Simulation summary

In2PSb(010) in P2_1/m, 11.0 Å thin film
functional: LDA
WF: 4.46 eV